We ran DFT-HSE06 on KTlSeS [No. 46] (remark: doubtful: it includes the strain energy of another functional's geometry) and found that its energy of mixing from KTlSe2 and KTlS2 in the I4/mcm structure is 5.205 meV/atom.
We ran DFT-HSE06 on ordered KTlSe1.5S0.5 [No. 42] (remark: doubtful: it includes the strain energy of another functional's geometry) and found that its energy of mixing from KTlSe2 and KTlS2 in the I4/mcm structure is 3.349 meV/atom.